Computed values

crystal, case, functional, remark, result
a-SiO2 (4.1 OH/nm²), "reaction O-[C10H23Si]* + Hf(NMe2)4 → O-Hf(NMe2)3* + [C10H23Si]NMe2 (Hf(NMe2)4 = tetrakis(dimethylamido)hafnium) at a full inhibitor layer of (dimethylamino)dimethyl(octyl)silane (bound by SiMe2(nOct)(NMe2) + H* → SiC10H23* + C2H7N; 2.8 per nm²), less one molecule per cell,, 1.45 nm² cell, gas at 10 Pa", transition-state theory on rev-vdW-DF2//r2SCAN+rVV10, not checked against measurements; a higher saddle may lie on the way; an unconfirmed saddle; one patch of a glass that a learned potential made; the reference layer relaxed to a lower form; the slab has a lower form; with estimated vibrations, "log10 of the surface reaction rate constant relative to the adsorbed state, k in s⁻¹, T = 250 °C -15.5"
a-HfO2 (6.7 OH/nm²), "reaction Hf(NMe2)4 → HfC8H24N4(H)* (in which the surface's O-H bond parts, with what it took from the surface in brackets; Hf(NMe2)4 = tetrakis(dimethylamido)hafnium) at a full inhibitor layer of benzotriazole (bound by benzotriazole + OH* → C6H4N3* + H2O; 4.2 per nm²), 1.19 nm² cell", ωB97M-V//r2SCAN+rVV10, "not checked against measurements; a product has no bond to the surface, and might desorb; includes a rearrangement of the surface; one patch of a glass that a learned potential made; other bonds change too; the inhibitors move aside, over an unknown barrier", "final-state energy with products adsorbed, relative to reactants at infinite separation -1.14 eV"
clean (0001) facet of Ru, "reaction Ir(acac)3 → Ir(acac)2* + acac* (Ir(acac)3 = tris(acetylacetonato)iridium), 1.57 nm² cell, gas at 10 Pa", transition-state theory on rev-vdW-DF2//r2SCAN+rVV10, "this method missed its lab check on sticking probabilities; crowded by its periodic images; the adsorbed molecule has a nearly broken bond; the product can fall back, so it assumes a further step that takes 1 s; with estimated vibrations", "log₁₀ of the net reaction rate per surface site (s⁻¹) at 150 °C, side reactions ignored -2.2; log₁₀ of the net reaction rate per surface site (s⁻¹) at 250 °C, side reactions ignored -0.5; log₁₀ of the net reaction rate per surface site (s⁻¹) at 350 °C, side reactions ignored -0.4; log₁₀ of the net reaction rate per surface site (s⁻¹) at 450 °C, side reactions ignored -0.3"
clean (111) facet of Cu, "reaction SiH3(NSi2H6) → SiH2(NSi2H6)* + H* at a full inhibitor layer of aniline (bound by aniline → C6H6N* + ½ H2; 5.4 per nm²), less one molecule per cell,, 1.48 nm² cell", optB88-vdW//r2SCAN+rVV10, not checked against measurements; an unconfirmed saddle; the top may be a constrained point on the way into the layer, "ΔE‡ relative to the separated reactants 0.53 eV; transition-state energy relative to the adsorbed state 1.04 eV; ΔETS = ETS(with inhibitor) − ETS(without inhibitor), best site on each surface 0.75 eV"
bare TiN(100), "reaction TiI4 → TiI3* + I* at a full inhibitor layer of butanethiol (bound by BuSH → C4H9S* + ½ H2; 5.6 per nm²), less one molecule per cell,, 1.78 nm² cell", r2SCAN+rVV10, "the inhibitors move aside, over an unknown barrier; the reference layer relaxed to a lower form", Bader partial charge on the reacting I atom in the transition-state structure -0.62 e
"W(110), with half a layer of O in threefold hollows (2×1)", "inhibitor layer of aniline (bound by aniline → C6H6N* + ½ H2), 1.70 nm² cell", RPBE//r2SCAN+rVV10, r2SCAN+rVV10 missed its lab check on layers' densities and losses, saturation coverage θ_sat (filled until no sites remain or further molecules gain over 0.6 eV less than the first) 3.5 molecules per nm²